Simulation summary

Calculations on BiScSe3 (bismuth scandium selenide) in Pnma with HSE yield a calculated band-gap energy of 1.75 eV.